Relaxed structures from a DFT study of hexafluoroacetylacetone (enol) adsorbed on hydroxylated β-Ga2O3(010), with 5.8 terminal OH and 5.8 bridging OH per nm²

They can include metastable forms and reference structures, such as a clean host or a free molecule. Learned potentials proposed many of the starting structures, and made any amorphous part.

A slab (C5F6Ga48H34O90), relaxed in r2SCAN+rVV10 with the first 64 atoms held:
183
Lattice="11.595 0 0 -2.9132 11.8541 0 0 0 33" pbc="T T F"
H 0.086 2.013 5
H 5.877 2.017 5.003
H 3.481 5.823 5.08
H 9.279 5.826 5.08
H 0.776 6.104 5.14
H 6.575 6.106 5.142
H 3.143 9.469 5.338
H 8.938 9.467 5.337
O 2.661 6.245 5.365
O 8.458 6.245 5.366
O -0.102 5.953 5.536
O 5.697 5.956 5.538
O 2.764 10.25 5.752
O 8.56 10.249 5.751
O -0.211 1.915 5.909
O 5.583 1.913 5.912
H -0.789 7.461 6.334
H 5.008 7.463 6.335
H 4.661 0.448 6.402
H 10.461 0.448 6.402
H -1.98 11.414 6.382
H 3.818 11.414 6.382
H 4.384 3.201 6.571
H 10.173 3.206 6.567
Ga 0.117 4.928 7.009
Ga 5.914 4.929 7.009
Ga 2.827 6.977 6.999
Ga 8.624 6.977 7
O 1.466 0.061 7.066
O 7.263 0.061 7.067
O -1.32 7.886 7.054
O 4.476 7.888 7.054
O 1.3 11.826 7.138
O 7.098 11.827 7.137
O 1.547 3.789 7.156
O 7.344 3.789 7.156
O 4.306 3.982 7.152
O 10.102 3.982 7.155
O 1.374 8.075 7.207
O 7.172 8.075 7.207
Ga 1.709 9.922 7.244
Ga 7.506 9.922 7.244
Ga 1.116 1.959 7.26
Ga 6.912 1.959 7.261
Ga 2.921 4.041 8.534
Ga 8.717 4.042 8.535
Ga 4.236 1.048 8.644
Ga 10.034 1.049 8.644
O 2.686 2.036 8.598
O 8.483 2.036 8.598
O 0.06 5.902 8.586
O 5.857 5.903 8.587
O 2.857 5.961 8.554
O 8.654 5.961 8.554
Ga -0.029 7.827 8.558
Ga 5.768 7.827 8.558
O 0.17 9.835 8.603
O 5.967 9.835 8.604
Ga -1.381 10.825 8.586
Ga 4.416 10.825 8.587
O 2.834 9.941 8.747
O 8.632 9.941 8.747
O 0.025 1.931 8.768
O 5.823 1.93 8.769
O -1.289 7.884 10.039
O 4.511 7.875 10.043
O 1.544 3.85 10.139
O 7.333 3.852 10.132
O 4.144 3.985 10.07
O 9.943 3.983 10.052
Ga -0.033 4.836 10.072
Ga 5.756 4.846 10.079
Ga 2.9 7 10.07
Ga 8.701 7.01 10.06
O 1.329 8.007 10.129
O 7.129 8.011 10.139
O 4.28 0.048 10.189
O 10.07 0.053 10.192
Ga 1.331 1.877 10.221
Ga 7.118 1.874 10.217
Ga 1.546 9.99 10.208
Ga 7.345 9.996 10.213
O -1.401 11.818 10.153
O 4.39 11.82 10.151
Ga 2.987 4.049 11.607
Ga 8.765 4.056 11.559
O 0.035 5.889 11.581
O 5.828 5.884 11.601
O 2.807 5.968 11.59
O 8.593 5.969 11.576
Ga -0.111 7.808 11.559
Ga 5.685 7.811 11.564
O 0.096 9.796 11.637
O 5.899 9.801 11.638
Ga 4.349 1.054 11.74
Ga 10.155 1.075 11.732
O 0.178 1.927 11.75
O 5.952 1.951 11.747
O 2.78 2.062 11.653
O 8.569 2.068 11.652
O 2.712 9.912 11.729
O 8.504 9.945 11.745
Ga -1.473 10.802 11.698
Ga 4.319 10.787 11.684
O 10.039 4.037 13.018
O -1.417 7.849 12.999
O 4.401 7.854 13.011
O 4.194 4.052 13.128
Ga 5.808 4.846 13.117
Ga 0.05 4.881 13.109
Ga 2.802 6.982 13.118
Ga 8.592 6.988 13.095
O 1.232 7.944 13.141
Ga 1.455 1.868 13.246
Ga 7.226 1.879 13.219
O 1.602 3.904 13.181
O 7.403 3.916 13.186
O 7.046 7.981 13.167
Ga 1.446 9.948 13.223
Ga 7.248 9.995 13.234
O -1.415 11.806 13.248
O 4.392 11.813 13.212
O 4.301 0.015 13.252
O 10.096 0.066 13.269
Ga 8.958 3.986 14.53
Ga -0.324 7.842 14.525
Ga 5.488 7.903 14.521
O 0.082 1.989 14.65
O 2.868 2.114 14.561
O 8.581 2.142 14.61
O 0.076 5.961 14.618
O 0.038 9.674 14.587
O 5.843 9.739 14.587
O 5.914 1.925 14.677
Ga 2.964 4.019 14.654
O 8.533 5.94 14.679
O 2.912 5.979 14.659
O 5.971 5.96 14.655
O 2.764 9.853 14.716
Ga 4.282 1.017 14.84
Ga 10.055 1.079 14.834
O 8.537 9.92 14.757
Ga -1.392 10.806 14.805
Ga 4.378 10.826 14.774
H 6.941 5.938 14.883
H 9.114 6.471 15.343
H 0.297 2.598 15.377
H -0.325 5.469 15.375
H 3.392 6.501 15.363
H 2.211 10.29 15.42
H 6.439 1.833 15.487
H 8.003 10.36 15.463
H 5.105 5.044 15.714
O 10.176 4.099 15.907
O 4.582 4.213 15.905
O -1.498 7.524 15.944
O 4.492 7.561 16.038
O 1.798 3.991 16.209
O 1.536 11.677 16.208
O 10.242 0.019 16.286
H -1.938 8.307 16.289
O 4.459 11.715 16.345
H 4.089 8.34 16.431
O -1.211 11.559 16.43
H 0.656 11.519 16.594
H 0.873 0.08 16.75
H 6.462 11.74 16.703
H 9.847 4.159 16.808
H 3.587 11.749 16.763
O 4.619 2.397 17.225
F 6.932 3.743 17.19
C 4.555 3.8 17.268
C 2.145 4.327 17.419
H 3.852 2.042 17.691
F 0.309 5.792 17.686
F 6.018 5.598 17.83
C 5.892 4.267 17.882
C 3.368 4.312 17.998
C 0.955 4.762 18.261
F 0.064 3.753 18.381
H 3.485 4.622 19.025
F 6.001 3.877 19.149
F 1.29 5.141 19.502

A slab (C5F6Ga48H34O90), relaxed in r2SCAN+rVV10 with the first 64 atoms held:
183
Lattice="11.595 0 0 -2.9132 11.8541 0 0 0 33" pbc="T T F"
H 0.086 2.013 5
H 5.877 2.017 5.003
H 3.481 5.823 5.08
H 9.279 5.826 5.08
H 0.776 6.104 5.14
H 6.575 6.106 5.142
H 3.143 9.469 5.338
H 8.938 9.467 5.337
O 2.661 6.245 5.365
O 8.458 6.245 5.366
O -0.102 5.953 5.536
O 5.697 5.956 5.538
O 2.764 10.25 5.752
O 8.56 10.249 5.751
O -0.211 1.915 5.909
O 5.583 1.913 5.912
H -0.789 7.461 6.334
H 5.008 7.463 6.335
H 4.661 0.448 6.402
H 10.461 0.448 6.402
H -1.98 11.414 6.382
H 3.818 11.414 6.382
H 4.384 3.201 6.571
H 10.173 3.206 6.567
Ga 0.117 4.928 7.009
Ga 5.914 4.929 7.009
Ga 2.827 6.977 6.999
Ga 8.624 6.977 7
O 1.466 0.061 7.066
O 7.263 0.061 7.067
O -1.32 7.886 7.054
O 4.476 7.888 7.054
O 1.3 11.826 7.138
O 7.098 11.827 7.137
O 1.547 3.789 7.156
O 7.344 3.789 7.156
O 4.306 3.982 7.152
O 10.102 3.982 7.155
O 1.374 8.075 7.207
O 7.172 8.075 7.207
Ga 1.709 9.922 7.244
Ga 7.506 9.922 7.244
Ga 1.116 1.959 7.26
Ga 6.912 1.959 7.261
Ga 2.921 4.041 8.534
Ga 8.717 4.042 8.535
Ga 4.236 1.048 8.644
Ga 10.034 1.049 8.644
O 2.686 2.036 8.598
O 8.483 2.036 8.598
O 0.06 5.902 8.586
O 5.857 5.903 8.587
O 2.857 5.961 8.554
O 8.654 5.961 8.554
Ga -0.029 7.827 8.558
Ga 5.768 7.827 8.558
O 0.17 9.835 8.603
O 5.967 9.835 8.604
Ga -1.381 10.825 8.586
Ga 4.416 10.825 8.587
O 2.834 9.941 8.747
O 8.632 9.941 8.747
O 0.025 1.931 8.768
O 5.823 1.93 8.769
O 9.943 3.98 10.049
O -1.288 7.886 10.038
O 4.511 7.875 10.043
O 1.544 3.849 10.14
O 7.332 3.851 10.131
O 4.144 3.985 10.071
Ga -0.034 4.833 10.069
Ga 5.755 4.848 10.081
Ga 2.901 7.001 10.069
Ga 8.703 7.011 10.059
O 1.33 8.009 10.131
O 7.131 8.011 10.139
O 4.278 0.048 10.189
O 10.072 0.054 10.192
Ga 1.329 1.877 10.224
Ga 7.118 1.871 10.216
Ga 1.546 9.991 10.209
Ga 7.348 9.998 10.215
O -1.4 11.819 10.155
O 4.39 11.818 10.151
O 8.566 2.065 11.65
Ga 2.989 4.05 11.609
Ga 8.76 4.053 11.553
O 0.036 5.893 11.572
O 5.826 5.885 11.603
O 2.812 5.97 11.591
O 8.594 5.967 11.572
Ga -0.112 7.812 11.561
Ga 5.69 7.813 11.563
O 0.095 9.8 11.643
O 5.904 9.801 11.636
Ga 4.346 1.054 11.74
Ga 10.154 1.075 11.733
O 5.949 1.947 11.743
O 2.777 2.063 11.662
O 2.709 9.916 11.733
O 8.509 9.949 11.748
Ga -1.47 10.812 11.708
Ga 4.321 10.783 11.684
O 0.177 1.928 11.752
O 10.041 4.032 13.006
O -1.413 7.845 13.001
O 4.409 7.871 13.009
O 4.198 4.036 13.127
Ga 5.804 4.848 13.122
Ga 0.049 4.883 13.095
Ga 2.811 6.998 13.111
Ga 8.596 6.98 13.093
O 1.233 7.944 13.146
Ga 7.217 1.875 13.216
O 1.603 3.911 13.185
O 7.399 3.912 13.178
O 7.057 7.983 13.167
Ga 1.443 9.95 13.229
Ga 7.257 9.993 13.239
O 4.391 11.81 13.21
O 4.286 0.021 13.257
O 10.096 0.063 13.268
Ga 1.447 1.879 13.256
O -1.417 11.816 13.259
Ga 8.956 3.981 14.513
Ga -0.322 7.838 14.533
Ga 5.498 7.899 14.521
O 0.058 2.002 14.646
O 2.844 2.135 14.599
O 8.572 2.14 14.604
O 0.068 5.954 14.609
O 2.967 5.991 14.642
O 5.975 5.963 14.649
O 0.037 9.672 14.596
O 5.852 9.737 14.588
O 5.909 1.913 14.679
Ga 2.971 4.041 14.658
O 8.539 5.926 14.673
O 2.767 9.848 14.713
Ga 4.264 1.026 14.84
Ga 10.041 1.072 14.832
O 8.548 9.928 14.771
Ga -1.379 10.819 14.823
Ga 4.381 10.82 14.773
H 6.944 5.936 14.875
H -0.35 5.443 15.346
H 9.122 6.478 15.333
H 0.207 2.654 15.351
H 3.434 6.521 15.353
H 2.218 10.281 15.423
H 6.447 1.792 15.477
H 8.008 10.374 15.47
H 5.101 4.988 15.783
O 4.642 4.118 15.911
O 10.186 4.063 15.891
O -1.536 7.519 15.925
O 4.515 7.557 16.049
H -2.016 8.302 16.214
O 1.579 11.691 16.199
O 10.239 0.018 16.287
O 1.843 4.145 16.265
O 4.468 11.717 16.338
H 4.088 8.327 16.435
O -1.208 11.627 16.423
H 0.851 0.09 16.744
H 0.743 11.591 16.682
H 6.459 11.734 16.702
H 9.87 4.264 16.776
H 3.592 11.752 16.751
F 1.305 7.01 16.991
H 3.05 2.443 17.202
O 4.011 2.468 17.333
C 4.41 3.794 17.307
C 2.242 4.858 17.3
F 6.619 2.915 17.47
F 6.365 5.046 17.762
F 0.012 5.482 17.833
C 1.279 5.92 17.802
C 3.44 4.753 17.901
C 5.792 3.844 17.979
H 3.716 5.357 18.751
F 1.588 6.353 19.032
F 5.705 3.653 19.291

A slab (C5F6Ga48H34O90), relaxed in r2SCAN+rVV10 with the first 64 atoms held:
183
Lattice="11.595 0 0 -2.9132 11.8541 0 0 0 33" pbc="T T F"
H 0.086 2.013 5
H 5.877 2.017 5.003
H 3.481 5.823 5.08
H 9.279 5.826 5.08
H 0.776 6.104 5.14
H 6.575 6.106 5.142
H 3.143 9.469 5.338
H 8.938 9.467 5.337
O 2.661 6.245 5.365
O 8.458 6.245 5.366
O -0.102 5.953 5.536
O 5.697 5.956 5.538
O 2.764 10.25 5.752
O 8.56 10.249 5.751
O -0.211 1.915 5.909
O 5.583 1.913 5.912
H -0.789 7.461 6.334
H 5.008 7.463 6.335
H 4.661 0.448 6.402
H 10.461 0.448 6.402
H -1.98 11.414 6.382
H 3.818 11.414 6.382
H 4.384 3.201 6.571
H 10.173 3.206 6.567
Ga 0.117 4.928 7.009
Ga 5.914 4.929 7.009
Ga 2.827 6.977 6.999
Ga 8.624 6.977 7
O 1.466 0.061 7.066
O 7.263 0.061 7.067
O -1.32 7.886 7.054
O 4.476 7.888 7.054
O 1.3 11.826 7.138
O 7.098 11.827 7.137
O 1.547 3.789 7.156
O 7.344 3.789 7.156
O 4.306 3.982 7.152
O 10.102 3.982 7.155
O 1.374 8.075 7.207
O 7.172 8.075 7.207
Ga 1.709 9.922 7.244
Ga 7.506 9.922 7.244
Ga 1.116 1.959 7.26
Ga 6.912 1.959 7.261
Ga 2.921 4.041 8.534
Ga 8.717 4.042 8.535
Ga 4.236 1.048 8.644
Ga 10.034 1.049 8.644
O 2.686 2.036 8.598
O 8.483 2.036 8.598
O 0.06 5.902 8.586
O 5.857 5.903 8.587
O 2.857 5.961 8.554
O 8.654 5.961 8.554
Ga -0.029 7.827 8.558
Ga 5.768 7.827 8.558
O 0.17 9.835 8.603
O 5.967 9.835 8.604
Ga -1.381 10.825 8.586
Ga 4.416 10.825 8.587
O 2.834 9.941 8.747
O 8.632 9.941 8.747
O 0.025 1.931 8.768
O 5.823 1.93 8.769
O -1.291 7.877 10.041
O 4.506 7.886 10.037
O 1.543 3.849 10.135
O 7.337 3.848 10.133
O 4.148 3.979 10.054
O 9.947 3.98 10.051
Ga -0.035 4.84 10.073
Ga 5.761 4.839 10.071
Ga 2.901 7.006 10.066
Ga 8.695 7.004 10.067
O 1.33 8.011 10.14
O 7.128 8.016 10.137
O 4.276 0.047 10.189
O 10.075 0.052 10.19
Ga 1.329 1.873 10.217
Ga 7.125 1.869 10.222
Ga 1.549 9.991 10.214
Ga 7.345 9.997 10.211
O -1.401 11.816 10.155
O 4.392 11.814 10.158
Ga 2.987 4.048 11.578
Ga 8.776 4.042 11.566
O 0.044 5.89 11.585
O 5.839 5.901 11.573
O 2.818 5.967 11.583
O 8.607 5.96 11.582
Ga -0.124 7.809 11.566
Ga 5.676 7.822 11.559
O 0.096 9.791 11.644
O 5.891 9.811 11.644
Ga 4.356 1.061 11.735
Ga 10.149 1.071 11.732
O 0.171 1.936 11.744
O 5.967 1.927 11.745
O 2.777 2.059 11.659
O 8.57 2.061 11.655
O 2.706 9.933 11.75
O 8.504 9.945 11.743
Ga -1.472 10.803 11.702
Ga 4.316 10.813 11.714
O 4.263 4.019 13.037
O 10.068 4.005 13.018
O -1.415 7.85 13.015
O 4.387 7.863 13.01
Ga 0.071 4.863 13.102
Ga 5.859 4.883 13.092
Ga 2.807 6.971 13.115
Ga 8.59 6.97 13.113
O 7.04 7.961 13.145
Ga 1.432 1.889 13.233
O 1.648 3.925 13.175
O 7.42 3.907 13.176
O 1.238 7.931 13.174
Ga 1.445 9.956 13.239
Ga 7.24 9.979 13.227
O -1.423 11.819 13.246
O 4.27 0.028 13.254
O 10.079 0.056 13.264
Ga 7.207 1.895 13.264
O 4.362 11.828 13.262
Ga 8.978 4.006 14.53
Ga -0.306 7.845 14.53
Ga 5.521 7.861 14.509
O 0.045 2.038 14.623
O 2.774 2.152 14.632
O 8.591 2.164 14.623
Ga 3.161 4.003 14.572
O 0.052 5.918 14.637
O 8.617 5.918 14.646
O 5.905 5.961 14.601
O 0.039 9.69 14.577
O 5.846 9.707 14.581
O 5.822 1.962 14.653
O 2.886 5.943 14.682
O 2.749 9.888 14.748
O 8.538 9.884 14.74
Ga 4.209 1.023 14.821
Ga 10.04 1.068 14.829
Ga -1.404 10.799 14.793
Ga 4.398 10.81 14.813
H 5.73 2.762 15.208
H -0.483 5.432 15.319
H 5.461 5.469 15.332
H 3.529 6.448 15.295
H 9.15 6.423 15.326
H 8.004 10.326 15.445
H 0.477 2.231 15.466
H 2.211 10.293 15.471
O 4.555 4.048 15.852
O 10.121 4.15 16.015
O 4.46 7.514 16
O -1.413 7.555 16.012
H 1.762 6.372 16.084
O 10.276 0.007 16.273
H -1.908 8.34 16.268
H 3.957 8.267 16.327
O 1.511 11.838 16.28
O 4.591 11.549 16.439
O -1.279 11.576 16.406
O 1.669 4.373 16.604
O 1.519 7.186 16.602
H 6.697 0.135 16.731
H 0.643 11.685 16.693
H 6.489 11.714 16.681
H 4.251 4.008 16.763
H 9.657 4.456 16.8
H -2.151 11.807 16.753
F 0.599 2.131 17.546
C 0.928 4.486 17.58
F 0.38 9.253 17.645
C 0.808 6.924 17.667
C 0.476 5.703 18.165
C 0.516 3.203 18.333
C 0.451 8.189 18.437
F -0.729 3.276 18.823
H -0.14 5.666 19.051
F -0.707 8.054 19.09
F 1.352 3.02 19.371
F 1.414 8.421 19.351

A slab (C5F6Ga48H34O90), relaxed in r2SCAN+rVV10 with the first 64 atoms held:
183
Lattice="11.595 0 0 -2.9132 11.8541 0 0 0 33" pbc="T T F"
H 0.086 2.013 5
H 5.877 2.017 5.003
H 3.481 5.823 5.08
H 9.279 5.826 5.08
H 0.776 6.104 5.14
H 6.575 6.106 5.142
H 3.143 9.469 5.338
H 8.938 9.467 5.337
O 2.661 6.245 5.365
O 8.458 6.245 5.366
O -0.102 5.953 5.536
O 5.697 5.956 5.538
O 2.764 10.25 5.752
O 8.56 10.249 5.751
O -0.211 1.915 5.909
O 5.583 1.913 5.912
H -0.789 7.461 6.334
H 5.008 7.463 6.335
H 4.661 0.448 6.402
H 10.461 0.448 6.402
H -1.98 11.414 6.382
H 3.818 11.414 6.382
H 4.384 3.201 6.571
H 10.173 3.206 6.567
Ga 0.117 4.928 7.009
Ga 5.914 4.929 7.009
Ga 2.827 6.977 6.999
Ga 8.624 6.977 7
O 1.466 0.061 7.066
O 7.263 0.061 7.067
O -1.32 7.886 7.054
O 4.476 7.888 7.054
O 1.3 11.826 7.138
O 7.098 11.827 7.137
O 1.547 3.789 7.156
O 7.344 3.789 7.156
O 4.306 3.982 7.152
O 10.102 3.982 7.155
O 1.374 8.075 7.207
O 7.172 8.075 7.207
Ga 1.709 9.922 7.244
Ga 7.506 9.922 7.244
Ga 1.116 1.959 7.26
Ga 6.912 1.959 7.261
Ga 2.921 4.041 8.534
Ga 8.717 4.042 8.535
Ga 4.236 1.048 8.644
Ga 10.034 1.049 8.644
O 2.686 2.036 8.598
O 8.483 2.036 8.598
O 0.06 5.902 8.586
O 5.857 5.903 8.587
O 2.857 5.961 8.554
O 8.654 5.961 8.554
Ga -0.029 7.827 8.558
Ga 5.768 7.827 8.558
O 0.17 9.835 8.603
O 5.967 9.835 8.604
Ga -1.381 10.825 8.586
Ga 4.416 10.825 8.587
O 2.834 9.941 8.747
O 8.632 9.941 8.747
O 0.025 1.931 8.768
O 5.823 1.93 8.769
O 9.947 3.979 10.048
O -1.292 7.879 10.041
O 4.505 7.882 10.037
O 7.338 3.847 10.134
O 1.542 3.851 10.138
O 4.147 3.981 10.056
Ga -0.036 4.842 10.075
Ga 5.761 4.839 10.072
Ga 2.898 7.006 10.066
Ga 8.697 7.001 10.07
O 1.33 8.013 10.14
O 7.128 8.012 10.137
O 4.275 0.048 10.19
O 10.076 0.049 10.186
Ga 1.329 1.877 10.218
Ga 7.123 1.869 10.223
Ga 1.551 9.992 10.215
Ga 7.345 9.993 10.209
O -1.403 11.82 10.152
O 4.393 11.813 10.158
Ga 8.781 4.039 11.566
Ga 2.988 4.051 11.582
O 0.044 5.898 11.583
O 5.841 5.896 11.578
O 2.813 5.969 11.586
O 8.611 5.957 11.586
Ga -0.127 7.814 11.569
Ga 5.675 7.817 11.558
O 0.095 9.797 11.646
O 5.891 9.806 11.641
Ga 4.354 1.065 11.734
Ga 10.149 1.068 11.726
O 0.167 1.936 11.749
O 5.968 1.926 11.749
O 2.775 2.063 11.657
O 8.57 2.056 11.655
O 8.507 9.938 11.738
Ga -1.474 10.806 11.697
Ga 4.318 10.811 11.714
O 2.707 9.935 11.751
O 4.258 4.018 13.042
O 10.081 3.986 13.003
O -1.419 7.862 13.016
O 4.389 7.867 13.008
Ga 0.066 4.879 13.105
Ga 5.859 4.875 13.096
Ga 2.804 6.983 13.113
Ga 8.597 6.964 13.121
O 7.045 7.956 13.147
O 10.08 0.033 13.246
Ga 1.425 1.904 13.234
O 1.635 3.921 13.183
O 7.424 3.898 13.181
O 1.235 7.947 13.178
Ga 1.438 9.959 13.239
Ga 7.242 9.96 13.219
O -1.42 11.826 13.235
O 4.274 0.028 13.253
Ga 7.219 1.895 13.266
O 4.367 11.826 13.265
Ga 8.994 4.008 14.533
Ga -0.319 7.85 14.541
Ga 5.52 7.856 14.511
O 2.786 2.151 14.62
O 8.627 2.157 14.62
Ga 3.153 4.008 14.585
O 0.052 5.937 14.63
O 8.625 5.905 14.645
O 5.908 5.962 14.598
O 0.029 9.703 14.597
O 5.847 9.702 14.58
O 0.094 1.964 14.734
O 5.845 1.954 14.665
O 2.894 5.951 14.67
O 2.742 9.889 14.749
Ga 4.223 1.032 14.812
Ga 10.047 1.023 14.811
O 8.54 9.885 14.752
Ga -1.412 10.813 14.782
Ga 4.395 10.801 14.81
H 5.734 2.767 15.2
H -0.481 5.422 15.31
H 5.477 5.468 15.336
H 9.143 6.395 15.347
H 3.524 6.457 15.293
H 7.988 10.326 15.445
H 0.663 1.637 15.46
H 2.205 10.287 15.475
O 4.577 4.039 15.838
O 10.126 4.267 15.986
O 4.458 7.518 16.003
O -1.43 7.563 16.013
H 1.73 6.351 16.094
H 10.625 3.467 16.179
H -1.963 8.332 16.237
H 3.969 8.278 16.335
O -1.391 11.812 16.297
O 1.49 11.847 16.279
O 7.324 11.825 16.275
O 4.583 11.527 16.443
O 1.756 4.431 16.552
O 1.468 7.162 16.61
H 6.705 0.146 16.726
H 0.627 11.728 16.704
H 6.438 11.686 16.66
H 4.297 3.958 16.753
H -2.241 11.742 16.757
C 1.172 4.467 17.64
C 0.826 6.869 17.708
F 0.322 9.187 17.704
F 0.162 2.327 17.756
C 0.636 5.631 18.249
F 2.23 2.497 18.39
C 1.05 3.122 18.388
C 0.398 8.111 18.482
F -0.776 7.926 19.087
H 0.098 5.552 19.181
F 1.317 8.361 19.436
F 0.642 3.261 19.652

A slab (Ga48H32O88), relaxed in r2SCAN+rVV10 with the first 64 atoms held:
168
Lattice="11.595 0 0 -2.9132 11.8541 0 0 0 29" pbc="T T F"
H 0.086 2.013 5
H 5.877 2.017 5.003
H 3.481 5.823 5.08
H 9.279 5.826 5.08
H 0.776 6.104 5.14
H 6.575 6.106 5.142
H 3.143 9.469 5.338
H 8.938 9.467 5.337
O 2.661 6.245 5.365
O 8.458 6.245 5.366
O -0.102 5.953 5.536
O 5.697 5.956 5.538
O 2.764 10.25 5.752
O 8.56 10.249 5.751
O -0.211 1.915 5.909
O 5.583 1.913 5.912
H -0.789 7.461 6.334
H 5.008 7.463 6.335
H 4.661 0.448 6.402
H 10.461 0.448 6.402
H -1.98 11.414 6.382
H 3.818 11.414 6.382
H 4.384 3.201 6.571
H 10.173 3.206 6.567
Ga 0.117 4.928 7.009
Ga 5.914 4.929 7.009
Ga 2.827 6.977 6.999
Ga 8.624 6.977 7
O 1.466 0.061 7.066
O 7.263 0.061 7.067
O -1.32 7.886 7.054
O 4.476 7.888 7.054
O 1.3 11.826 7.138
O 7.098 11.827 7.137
O 1.547 3.789 7.156
O 7.344 3.789 7.156
O 4.306 3.982 7.152
O 10.102 3.982 7.155
O 1.374 8.075 7.207
O 7.172 8.075 7.207
Ga 1.709 9.922 7.244
Ga 7.506 9.922 7.244
Ga 1.116 1.959 7.26
Ga 6.912 1.959 7.261
Ga 2.921 4.041 8.534
Ga 8.717 4.042 8.535
Ga 4.236 1.048 8.644
Ga 10.034 1.049 8.644
O 2.686 2.036 8.598
O 8.483 2.036 8.598
O 0.06 5.902 8.586
O 5.857 5.903 8.587
O 2.857 5.961 8.554
O 8.654 5.961 8.554
Ga -0.029 7.827 8.558
Ga 5.768 7.827 8.558
O 0.17 9.835 8.603
O 5.967 9.835 8.604
Ga -1.381 10.825 8.586
Ga 4.416 10.825 8.587
O 2.834 9.941 8.747
O 8.632 9.941 8.747
O 0.025 1.931 8.768
O 5.823 1.93 8.769
O 4.146 3.982 10.049
O 9.948 3.972 10.048
O -1.298 7.887 10.028
O 4.506 7.885 10.042
O 1.537 3.847 10.137
O 7.335 3.841 10.127
Ga -0.039 4.837 10.072
Ga 5.761 4.837 10.071
Ga 2.902 7.004 10.071
Ga 8.691 7.007 10.065
O 1.332 8.018 10.137
O 7.129 8.021 10.138
O 4.272 0.047 10.191
O 10.074 0.049 10.189
Ga 1.326 1.87 10.223
Ga 7.123 1.867 10.225
Ga 1.557 9.996 10.214
Ga 7.348 9.996 10.216
O -1.398 11.815 10.158
O 4.395 11.814 10.158
Ga -0.128 7.819 11.536
Ga 2.977 4.046 11.567
Ga 8.774 4.031 11.56
O 0.05 5.908 11.573
O 5.845 5.907 11.566
O 8.609 5.946 11.562
O 2.803 5.963 11.587
Ga 5.682 7.822 11.564
Ga 4.345 1.06 11.741
Ga 10.15 1.058 11.738
O 0.171 1.92 11.749
O 5.964 1.91 11.746
O 2.772 2.063 11.661
O 8.577 2.056 11.663
O 0.094 9.794 11.661
O 5.888 9.803 11.653
O 2.716 9.937 11.749
Ga -1.472 10.817 11.715
Ga 4.325 10.825 11.719
O 8.508 9.956 11.751
O 4.272 4.035 13
O 10.082 4.047 13.011
O -1.432 7.825 12.987
O 4.399 7.811 13.026
O 7.406 3.898 13.138
Ga 0.083 4.912 13.104
Ga 5.859 4.9 13.096
Ga 2.809 6.933 13.143
Ga 8.589 6.897 13.126
O 7.077 7.97 13.148
O 1.627 3.926 13.193
O 1.255 7.936 13.16
Ga 1.461 9.957 13.237
Ga 7.253 9.954 13.241
O 4.256 0.018 13.259
O 10.069 0.029 13.266
Ga 1.411 1.906 13.263
Ga 7.189 1.913 13.278
O -1.438 11.825 13.269
O 4.365 11.838 13.274
Ga -0.286 7.846 14.445
Ga 8.992 4.049 14.521
Ga 5.504 7.842 14.531
O 0.022 1.975 14.649
O 2.79 2.148 14.605
O 8.584 2.207 14.64
Ga 3.237 3.983 14.56
O 6.014 5.961 14.628
O 0.027 9.661 14.609
O 5.844 9.686 14.583
O 5.808 1.981 14.657
O 2.879 5.888 14.692
O 8.551 5.892 14.694
O 0.061 5.99 14.659
O 2.743 9.886 14.746
Ga 4.215 1.02 14.833
Ga 9.996 1.051 14.817
H 7.004 5.917 14.841
O 8.553 9.898 14.818
Ga -1.383 10.832 14.824
Ga 4.398 10.796 14.809
H -0.036 2.765 15.217
H 5.662 2.786 15.21
H -0.415 5.448 15.352
H 3.415 6.412 15.366
H 2.215 10.336 15.457
H 8.012 10.408 15.486
H 9.349 6.872 15.563
H 9.324 8.45 15.792
O 10.36 4.092 15.855
O -1.674 7.676 15.879
O 4.438 3.859 15.957
O 4.444 7.509 16.015
H 4.798 4.719 16.202
O 1.552 11.786 16.253
O 7.328 11.837 16.256
H 4.021 8.287 16.39
O 4.589 11.538 16.432
O -1.189 11.581 16.44
H 6.695 0.127 16.723
H 0.926 0.188 16.722
H 0.694 11.662 16.695
H 6.457 11.669 16.661
H 10.077 4.046 16.772
